Computed values

| compound | symmetry | case | theory | cleavage energy Ecl [J/m^2] |
|---|---|---|---|---|
| Sb2Te3 | P-3m1 | sheet, 3 layers | optB88-vdW | 0.33 |
| Sc2S3 | P-3m1 | sheet, 1 layer | HSE06+D3 | 0.22 |
| TiSe2 | #166 | freestanding sheet, 1 layer thick | optB88-vdW | 0.33 |
| InBiS | #12 | freestanding sheet, 1 layer thick | PET-OMat-S+D3(BJ) (machine-learned potential) | 0.40 |
| WMo2O8 | #164 | freestanding sheet, 2 monolayers | r2SCAN+rVV10 | 0.59 |
| VSnS4 | #13 | freestanding sheet, 1 layer thick | rVV10 | 0.39 |
| Sn2TeS6 | #162 | freestanding sheet, 4 monolayers | PET-OMat-S+D3(BJ) (machine-learned potential) | 0.33 |
| V2O5 | #12 | freestanding sheet, 2 monolayers | HSE06+D3 | 0.33 |
| HfTaSe2Te2 | #12 | freestanding sheet, 1 layer thick | r2SCAN+D3(BJ)-ATM | 0.31 |
| WTe2 | #187 | freestanding sheet, 1 layer thick | r2SCAN+rVV10 | 0.32 |
| MoSSe | #58 | freestanding sheet, 3 monolayers | HSE06+D3 | 0.36 |
| Ga2SeS | P2/m | sheet, 2 layers | r2SCAN+D4 | 0.25 |
| PbGeI4 | #12 | freestanding sheet, 3 monolayers | rVV10 | 0.27 |
| TiOCl | #59 | freestanding sheet, 1 layer thick | r2SCAN+D3(BJ) | 0.28 |
| Bi2In2Sb2Te9 | #8 | freestanding sheet, 2 monolayers | r2SCAN+D3(BJ) | 0.32 |
| CoTeI | #59 | freestanding sheet, 1 layer thick | r2SCAN+rVV10 | 0.30 |
| VPt3S4Se4 | #6 | freestanding sheet, 1 layer thick | HSE06+D3 | 0.35 |
| LaH2I | #164 | freestanding sheet, 2 monolayers | HSE06+D3 | 0.17 |
| Mg2Al2S3Te2 | P-3m1 | sheet, 2 layers | PET-MAD-S 1.6+D3(BJ) (machine-learned potential) | 0.26 |
| Cu2VS4 | #111 | freestanding sheet, 2 monolayers | r2SCAN+D3(BJ) | 0.39 |
| VP2S6 | #146 | freestanding sheet, 1 layer thick | r2SCAN+D3(BJ) | 0.31 |
| CdI2 | #166 | freestanding sheet, 1 layer thick | rVV10 | 0.27 |
| InGaSe2 | #25 | freestanding sheet, 1 layer thick | HSE06+D3 | 0.19 |
| InGaSeTe | #156 | freestanding sheet, 1 layer thick | PET-MAD-S 1.6+D3(BJ) (machine-learned potential) | 0.31 |